Simulation summary

## GeSe2 (amorphous)
r2SCAN+rVV10 results
remark: a learned potential made the glass
specific mass: 4.15 g/cc

## Ru(0001) with 1.0 F per nm² on its terrace, etch step *RuOF2 + *F → RuOF3(g) (the Ru is an adatom, and takes F from the terrace), 1.01 nm² cell
r2SCAN+rVV10 results
remark: not checked against measurements; the open-shell product is less sure
maximum energy climb along the path through desorption, from any state to a later one: 5.23 eV